| Formula | Space group | Functional | Result |
|---|---|---|---|
| Ni2CrO2(BO3) | Pbam, orthorhombic | HSE06 | largest sphere-integrated Cr moment magnitude 2.46 μ_B; largest sphere-integrated Ni moment magnitude 1.71 μ_B; largest sphere-integrated O moment magnitude 0.14 μ_B |
| Tl2CaO4 | Cmcm | r²SCAN shifted to the HSE06 gap | refractive index n along [100] at λ = 589 nm 2.56; index of refraction for b-polarized light (589 nm) 2.58; index of refraction for c-polarized light (589 nm) 2.80 |
| RbK(NO3)2 | C2/c | r2SCAN | K quadrupolar coupling constant C_Q (absolute value) 0.723 MHz; highest zero-field quadrupole resonance frequency of the K nuclei 0.415 MHz; electric field gradient V_zz at N -0.119 ×10²¹ V/m²; N-site field-gradient asymmetry parameter 0.51; N quadrupolar coupling constant C_Q (absolute value) 0.059 MHz; highest zero-field quadrupole resonance frequency of the N nuclei 0.052 MHz |
| K2AgAsO4 | I-4, tetragonal | r2SCAN | formation energy from the elements -1.5 eV/atom |
| CsUPo2 | P63/mmc | r²SCAN+rVV10 | effective density of states at the valence band edge at 300 K 2.5e+20 cm⁻³; VB1–VB2 splitting in the spin channel of the VBM 0.00 eV; absolute VBM↑–VBM↓ separation 1.29 eV |
| Y3Ru3Zn8 | Immm, orthorhombic | r2SCAN | optical absorption per unit volume of a small spherical particle in water between 400 and 700 nm 19 μm²/μm³; optical absorption per unit volume of a small spherical particle in water between 700 and 1350 nm 3.9 μm²/μm³ |
| Pb4(BO3)2(SO4) | P21/c, monoclinic | r2SCAN | average Bader volume of Pb 22.7 Å3; average Bader volume of B 1.6 Å3; average Bader volume of S 3.6 Å3; average Bader volume of O 15.3 Å3 |
| ferruccite (NaBF4) | Cmcm | r2SCAN | energy spacing of the two uppermost valence bands 0.00 eV |